At the rev-vdW-DF2 level, Al(dmap)(CH3)* → Al(CH3)* + dmap* on the Al-terminated NiAl(100) surface (dmap: 1-dimethylamino-2-propoxide) (remark: the barrier may be far too high, as the path may not begin at the reactant's lowest pose; DFT didn't follow the whole path) shows an Al–O distance in the transition state, breaking bond of 2.63 angstrom, a magnitude of the imaginary vibrational wavenumber at the saddle point, slab kept rigid of 126 cm⁻¹ and a change in forward activation energy on including zero-point energy of -0.04 eV.
At the rev-vdW-DF2 level, the reaction Al(acac)I* → AlI* + acac* on Al-terminated Ni2Al3(10-11) (acac: acetylacetonate) shows an Al–O distance in the transition state, breaking bond of 1.99 angstrom, a magnitude of the imaginary vibrational wavenumber at the saddle point, slab kept rigid of 59 cm⁻¹, a net adsorbate charge at the transition state from Bader analysis of -2.27 e and a change in forward activation energy on including zero-point energy of 0.00 eV.